Q: What does RPBE on rescaled r²SCAN geometries give for a suspended 0.64 nm diameter [001]-oriented nanowire of orthorhombic Ni2Si (dinickel silicide) in Pnma (21-atom Ni14Si7 repeat unit, axial transport at 300 K) (remark: not checked against measurements; very sensitive to the Fermi level)?
A: The ballistic conductance is 2.08 G₀, the ballistic conductance per cross-sectional area is 0.486 ×10¹⁵ S/m², the ratio to the bulk's ballistic conductance per area is 0.824 and the ratio to the bulk's conductivity (at the same constant relaxation time) is 0.513.

Task: estimate the PBEsol on rescaled r²SCAN geometries result for a suspended 0.48 nm diameter [001]-oriented nanowire of tetragonal Mo2N (dimolybdenum nitride) in I41/amd (12-atom Mo8N4 repeat unit, axial transport at 300 K) (remark: not checked against measurements).
Answer: ballistic conductance 2.82 G₀, ballistic conductance per cross-sectional area 1.22 ×10¹⁵ S/m², ratio to the bulk's ballistic conductance per area 1.37, ratio to the bulk's conductivity (at the same constant relaxation time) 1.55 and share of the ballistic conductance in the majority spin channel 59 %

Task: estimate the r2SCAN result for a free-standing 0.63 nm diameter [110] nanowire of Nb in Im-3m (8 atoms per repeat, 300 K, current along the wire) (remark: not checked against measurements; very sensitive to the Fermi level).
Answer: ballistic conductance 2.84 G₀, ballistic conductance per cross-sectional area 0.705 ×10¹⁵ S/m², ratio to the bulk's ballistic conductance per area 0.382 and ratio to the bulk's conductivity (at the same constant relaxation time) 0.250

Q: What does PBEsol on rescaled r²SCAN geometries give for a suspended 0.59 nm diameter [0001]-oriented nanowire of hexagonal MoP (molybdenum phosphide) in P-6m2 (6-atom Mo3P3 repeat unit, axial transport at 300 K) (remark: not checked against measurements; very sensitive to the Fermi level)?
A: The ballistic conductance is 1.06 G₀, the ballistic conductance per cross-sectional area is 0.305 ×10¹⁵ S/m², the ratio to the bulk's ballistic conductance per area is 0.402 and the ratio to the bulk's conductivity (at the same constant relaxation time) is 0.495.

Q: What does RPBE on rescaled r²SCAN geometries give for a suspended 0.43 nm diameter [110]-oriented nanowire of cubic W (tungsten) in Im-3m (4 atoms per unit cell, T = 300 K, transport along the wire axis) (remark: not checked against measurements)?
A: The ballistic conductance (Fermi level shifted by -0.2 eV) is 3.04 G₀, the ballistic conductance (Fermi level shifted by -0.1 eV) is 3.00 G₀, the ballistic conductance (Fermi level shifted by +0.1 eV) is 3.15 G₀ and the ballistic conductance (Fermi level shifted by +0.2 eV) is 3.88 G₀.

Task: estimate the r2SCAN result for a suspended 1.21 nm diameter [100]-oriented nanowire of cubic Rh (rhodium) in Fm-3m (32 atoms per unit cell, T = 300 K, transport along the wire axis) (remark: not checked against measurements; magnetic here, unlike the bulk, perhaps spuriously; functionals differ widely on its moments).
Answer: ballistic conductance 13.3 G₀, ballistic conductance per cross-sectional area 0.889 ×10¹⁵ S/m², ratio to the bulk's ballistic conductance per area 0.374, ratio to the bulk's conductivity (at the same constant relaxation time) 0.144 and share of the ballistic conductance in the majority spin channel 54 %

Q: What does RPBE on rescaled r²SCAN geometries give for a suspended 0.63 nm diameter [100]-oriented nanowire of cubic ZrN (zirconium nitride) in Fm-3m (12-atom Zr6N6 repeat unit, axial transport at 300 K) (remark: not checked against measurements)?
A: The ballistic conductance is 3.99 G₀, the ballistic conductance per cross-sectional area is 0.969 ×10¹⁵ S/m², the ratio to the bulk's ballistic conductance per area is 0.940 and the ratio to the bulk's conductivity (at the same constant relaxation time) is 0.722.

Q: What does PBEsol give for a suspended 1.27 nm diameter [100]-oriented nanowire of cubic CoAl (cobalt aluminide) in Pm-3m (32-atom Al16Co16 repeat unit, axial transport at 300 K) (remark: not checked against measurements)?
A: The ballistic conductance (Fermi level shifted by -0.2 eV) is 12.4 G₀, the ballistic conductance (Fermi level shifted by -0.1 eV) is 10.6 G₀, the ballistic conductance (Fermi level shifted by +0.1 eV) is 10.4 G₀ and the ballistic conductance (Fermi level shifted by +0.2 eV) is 11.9 G₀.

Task: estimate the RPBE on rescaled r²SCAN geometries result for a suspended 0.48 nm diameter [100]-oriented nanowire of cubic IrAl in Pm-3m (4-atom Al2Ir2 repeat unit, axial transport at 300 K) (remark: not checked against measurements).
Answer: ballistic conductance 2.06 G₀, ballistic conductance per cross-sectional area 0.869 ×10¹⁵ S/m², ratio to the bulk's ballistic conductance per area 2.52, ratio to the bulk's conductivity (at the same constant relaxation time) 3.04 and share of the ballistic conductance in the majority spin channel 49 %

Q: What does PBEsol + non-self-consistent spin-orbit coupling on rescaled r²SCAN geometries give for a free-standing 0.65 nm diameter [100] nanowire of Ta in Im-3m (6 atoms per repeat, 300 K, current along the wire) (remark: not checked against measurements)?
A: The ballistic conductance is 7.34 G₀, the ballistic conductance per cross-sectional area is 1.76 ×10¹⁵ S/m², the ratio to the bulk's ballistic conductance per area is 0.944 and the ratio to the bulk's conductivity (at the same constant relaxation time) is 0.760.

Task: estimate the PBEsol on rescaled r²SCAN geometries result for a free-standing 0.85 nm diameter [111] nanowire of NiAl in Pm-3m (24 atoms per repeat, as Al12Ni12, 300 K, current along the wire) (remark: not checked against measurements).
Answer: ballistic conductance (Fermi level shifted by -0.2 eV) 6.39 G₀, ballistic conductance (Fermi level shifted by -0.1 eV) 7.20 G₀, ballistic conductance (Fermi level shifted by +0.1 eV) 7.60 G₀ and ballistic conductance (Fermi level shifted by +0.2 eV) 8.59 G₀

Task: estimate the r2SCAN result for a suspended 0.65 nm diameter [100]-oriented nanowire of cubic Ir (iridium) in Fm-3m (9 atoms per unit cell, T = 300 K, transport along the wire axis) (remark: not checked against measurements; magnetic here, unlike the bulk, perhaps spuriously; functionals differ widely on its moments; its moments gain little, and may vanish with more k-points; a lower magnetic state may have been missed).
Answer: ballistic conductance (Fermi level shifted by -0.2 eV) 4.26 G₀, ballistic conductance (Fermi level shifted by -0.1 eV) 3.75 G₀, ballistic conductance (Fermi level shifted by +0.1 eV) 4.05 G₀ and ballistic conductance (Fermi level shifted by +0.2 eV) 4.34 G₀

Task: estimate the PBEsol + non-self-consistent spin-orbit coupling on rescaled r²SCAN geometries result for a suspended 1.03 nm diameter [010]-oriented nanowire of orthorhombic PtSi (platinum silicide) in Pnma (20-atom Pt10Si10 repeat unit, axial transport at 300 K) (remark: not checked against measurements).
Answer: ballistic conductance (Fermi level shifted by -0.2 eV) 5.03 G₀, ballistic conductance (Fermi level shifted by -0.1 eV) 5.11 G₀, ballistic conductance (Fermi level shifted by +0.1 eV) 5.85 G₀ and ballistic conductance (Fermi level shifted by +0.2 eV) 5.17 G₀

Q: What does PBEsol + non-self-consistent spin-orbit coupling on rescaled r²SCAN geometries give for a suspended 0.8 nm diameter [110]-oriented nanowire of cubic PtAl in P213 (24-atom Al12Pt12 repeat unit, axial transport at 300 K) (remark: not checked against measurements)?
A: The ballistic conductance is 2.86 G₀, the ballistic conductance per cross-sectional area is 0.441 ×10¹⁵ S/m², the ratio to the bulk's ballistic conductance per area is 2.21 and the ratio to the bulk's conductivity (at the same constant relaxation time) is 1.22.

Q: What does PBEsol on rescaled r²SCAN geometries give for a suspended 0.46 nm diameter [100]-oriented nanowire of tetragonal MoSi2 (molybdenum disilicide) in I4/mmm (4-atom Mo2Si2 repeat unit, axial transport at 300 K) (remark: not checked against measurements; functionals differ widely on its moments)?
A: The ballistic conductance (Fermi level shifted by -0.2 eV) is 3.11 G₀, the ballistic conductance (Fermi level shifted by -0.1 eV) is 3.01 G₀, the ballistic conductance (Fermi level shifted by +0.1 eV) is 3.22 G₀ and the ballistic conductance (Fermi level shifted by +0.2 eV) is 3.98 G₀.

Task: estimate the RPBE on rescaled PBEsol geometries result for a free-standing 0.59 nm diameter [100] nanowire of Co in Fm-3m (9 atoms per repeat, 300 K, current along the wire) (remark: not checked against measurements).
Answer: ballistic conductance 5.82 G₀, ballistic conductance per cross-sectional area 1.59 ×10¹⁵ S/m², ratio to the bulk's ballistic conductance per area 0.967, ratio to the bulk's conductivity (at the same constant relaxation time) 0.943 and share of the ballistic conductance in the majority spin channel 48 %

Task: estimate the r2SCAN result for a free-standing 0.96 nm diameter [111] nanowire of RuAl in Pm-3m (28 atoms per repeat, as Al14Ru14, 300 K, current along the wire) (remark: not checked against measurements; magnetic here, unlike the bulk, perhaps spuriously; functionals differ widely on its moments).
Answer: ballistic conductance (Fermi level shifted by -0.2 eV) 5.53 G₀, ballistic conductance (Fermi level shifted by -0.1 eV) 5.34 G₀, ballistic conductance (Fermi level shifted by +0.1 eV) 3.88 G₀ and ballistic conductance (Fermi level shifted by +0.2 eV) 5.73 G₀

Task: estimate the RPBE on rescaled r²SCAN geometries result for a suspended 0.59 nm diameter [110]-oriented nanowire of cubic RhSi (rhodium silicide) in P213 (14-atom Rh7Si7 repeat unit, axial transport at 300 K) (remark: not checked against measurements).
Answer: ballistic conductance 1.63 G₀, ballistic conductance per cross-sectional area 0.454 ×10¹⁵ S/m², ratio to the bulk's ballistic conductance per area 4.37 and ratio to the bulk's conductivity (at the same constant relaxation time) 3.71

Q: What does RPBE on rescaled r²SCAN geometries give for a suspended 0.81 nm diameter [111]-oriented nanowire of cubic RhAl (rhodium aluminide) in Pm-3m (20-atom Al10Rh10 repeat unit, axial transport at 300 K) (remark: not checked against measurements)?
A: The ballistic conductance (Fermi level shifted by -0.2 eV) is 3.20 G₀, the ballistic conductance (Fermi level shifted by -0.1 eV) is 3.89 G₀, the ballistic conductance (Fermi level shifted by +0.1 eV) is 3.92 G₀ and the ballistic conductance (Fermi level shifted by +0.2 eV) is 4.70 G₀.

Q: What does r2SCAN give for a suspended 1.23 nm diameter [2-1-10]-oriented nanowire of hexagonal Os (osmium) in P63/mmc (23 atoms per unit cell, T = 300 K, transport along the wire axis) (remark: not checked against measurements; magnetic here, unlike the bulk, perhaps spuriously; functionals differ widely on its moments; its moments gain little, and may vanish with more k-points)?
A: The ballistic conductance is 21.0 G₀, the ballistic conductance per cross-sectional area is 1.38 ×10¹⁵ S/m², the ratio to the bulk's ballistic conductance per area is 1.18, the ratio to the bulk's conductivity (at the same constant relaxation time) is 0.780 and the share of the ballistic conductance in the majority spin channel is 51 %.

Q: What does RPBE on rescaled r²SCAN geometries give for a suspended 0.56 nm diameter [010]-oriented nanowire of orthorhombic TiSi (titanium monosilicide) in Pnma (6-atom Ti3Si3 repeat unit, axial transport at 300 K) (remark: not checked against measurements)?
A: The ballistic conductance (Fermi level shifted by -0.2 eV) is 1.94 G₀, the ballistic conductance (Fermi level shifted by -0.1 eV) is 1.56 G₀, the ballistic conductance (Fermi level shifted by +0.1 eV) is 1.13 G₀ and the ballistic conductance (Fermi level shifted by +0.2 eV) is 1.51 G₀.

Task: estimate the r2SCAN result for a free-standing 0.46 nm diameter [2-1-10] nanowire of VSi2 in P6222 (6 atoms per repeat, as V2Si4, 300 K, current along the wire) (remark: not checked against measurements; magnetic here, unlike the bulk, perhaps spuriously; its moments gain little, and may vanish with more k-points).
Answer: ballistic conductance (Fermi level shifted by -0.2 eV) 0.0135 G₀, ballistic conductance (Fermi level shifted by -0.1 eV) 0.0003 G₀, ballistic conductance (Fermi level shifted by +0.1 eV) 0.0003 G₀ and ballistic conductance (Fermi level shifted by +0.2 eV) 0.0165 G₀

Q: What does r2SCAN give for a suspended 0.57 nm diameter [100]-oriented nanowire of cubic Au (gold) in Fm-3m (6 atoms per unit cell, T = 300 K, transport along the wire axis) (remark: not checked against measurements; partly reconstructed from the ideal cut)?
A: The ballistic conductance is 3.00 G₀, the ballistic conductance per cross-sectional area is 0.910 ×10¹⁵ S/m², the ratio to the bulk's ballistic conductance per area is 1.05 and the ratio to the bulk's conductivity (at the same constant relaxation time) is 1.08.

Q: What does r²SCAN on rescaled PBEsol geometries give for a suspended 0.64 nm diameter [110]-oriented nanowire of cubic Pt (platinum) in Fm-3m (6 atoms per unit cell, T = 300 K, transport along the wire axis) (remark: not checked against measurements)?
A: The ballistic conductance (Fermi level shifted by -0.2 eV) is 6.51 G₀, the ballistic conductance (Fermi level shifted by -0.1 eV) is 5.67 G₀, the ballistic conductance (Fermi level shifted by +0.1 eV) is 5.21 G₀ and the ballistic conductance (Fermi level shifted by +0.2 eV) is 5.89 G₀.

Task: estimate the PBEsol on rescaled r²SCAN geometries result for a free-standing 0.61 nm diameter [100] nanowire of Cu in Fm-3m (9 atoms per repeat, 300 K, current along the wire) (remark: not checked against measurements).
Answer: ballistic conductance 5.57 G₀, ballistic conductance per cross-sectional area 1.51 ×10¹⁵ S/m², ratio to the bulk's ballistic conductance per area 1.35 and ratio to the bulk's conductivity (at the same constant relaxation time) 1.10

Q: What does PBEsol on rescaled r²SCAN geometries give for a suspended 0.6 nm diameter [100]-oriented nanowire of tetragonal CuAl2 (copper dialuminide) in I4/mcm (12-atom Al8Cu4 repeat unit, axial transport at 300 K) (remark: not checked against measurements; partly reconstructed from the ideal cut)?
A: The ballistic conductance (Fermi level shifted by -0.2 eV) is 3.11 G₀, the ballistic conductance (Fermi level shifted by -0.1 eV) is 3.36 G₀, the ballistic conductance (Fermi level shifted by +0.1 eV) is 3.09 G₀ and the ballistic conductance (Fermi level shifted by +0.2 eV) is 3.89 G₀.

Task: estimate the RPBE on rescaled r²SCAN geometries result for a suspended 0.78 nm diameter [100]-oriented nanowire of tetragonal TaP (tantalum phosphide) in I41md (10-atom Ta5P5 repeat unit, axial transport at 300 K) (remark: not checked against measurements; very sensitive to the Fermi level).
Answer: ballistic conductance 2.58 G₀, ballistic conductance per cross-sectional area 0.416 ×10¹⁵ S/m², ratio to the bulk's ballistic conductance per area 8.24 and ratio to the bulk's conductivity (at the same constant relaxation time) 7.47

Task: estimate the PBEsol on rescaled r²SCAN geometries result for a suspended 2.66 nm diameter [110]-oriented nanowire of cubic Al (aluminum) in Fm-3m (99 atoms per unit cell, T = 300 K, transport along the wire axis) (remark: not checked against measurements; the k-mesh may miscount a channel).
Answer: ballistic conductance 69.1 G₀, ballistic conductance per cross-sectional area 0.948 ×10¹⁵ S/m², ratio to the bulk's ballistic conductance per area 0.651 and ratio to the bulk's conductivity (at the same constant relaxation time) 0.454

Q: What does PBEsol on rescaled r²SCAN geometries give for a free-standing 0.62 nm diameter [2-1-10] nanowire of Ru in P63/mmc (6 atoms per repeat, 300 K, current along the wire) (remark: not checked against measurements; functionals differ widely on its moments)?
A: The ballistic conductance is 5.22 G₀, the ballistic conductance per cross-sectional area is 1.36 ×10¹⁵ S/m², the ratio to the bulk's ballistic conductance per area is 0.927, the ratio to the bulk's conductivity (at the same constant relaxation time) is 0.368 and the share of the ballistic conductance in the majority spin channel is 40 %.

Q: What does PBEsol + non-self-consistent spin-orbit coupling on rescaled r²SCAN geometries give for a free-standing 0.98 nm diameter [111] nanowire of Ag in Fm-3m (31 atoms per repeat, 300 K, current along the wire) (remark: not checked against measurements)?
A: The ballistic conductance (Fermi level shifted by -0.2 eV) is 3.37 G₀, the ballistic conductance (Fermi level shifted by -0.1 eV) is 6.10 G₀, the ballistic conductance (Fermi level shifted by +0.1 eV) is 4.79 G₀ and the ballistic conductance (Fermi level shifted by +0.2 eV) is 5.00 G₀.

Q: What does RPBE on rescaled r²SCAN geometries give for a free-standing 0.46 nm diameter [110] nanowire of CoSi2 in Fm-3m (5 atoms per repeat, as Co2Si3, 300 K, current along the wire) (remark: not checked against measurements; functionals differ widely on its moments)?
A: The ballistic conductance (Fermi level shifted by -0.2 eV) is 3.75 G₀, the ballistic conductance (Fermi level shifted by -0.1 eV) is 3.54 G₀, the ballistic conductance (Fermi level shifted by +0.1 eV) is 2.00 G₀ and the ballistic conductance (Fermi level shifted by +0.2 eV) is 2.52 G₀.

Task: estimate the PBEsol on rescaled r²SCAN geometries result for a free-standing 0.94 nm diameter [111] nanowire of Mo in Im-3m (12 atoms per repeat, 300 K, current along the wire) (remark: not checked against measurements; functionals differ widely on its moments; the k-mesh may miscount a channel).
Answer: ballistic conductance (Fermi level shifted by -0.2 eV) 11.9 G₀, ballistic conductance (Fermi level shifted by -0.1 eV) 11.5 G₀, ballistic conductance (Fermi level shifted by +0.1 eV) 12.4 G₀ and ballistic conductance (Fermi level shifted by +0.2 eV) 15.2 G₀